First-principles data

When HfSSe (space group P3m1) (+4.5% [0001] uniaxial strain, lateral dimensions fixed) is calculated with PBE+D3(BJ) (remark: without LO-TO splitting), the highest phonon wavenumber at q = 0 (without LO–TO splitting) is 302 cm^-1.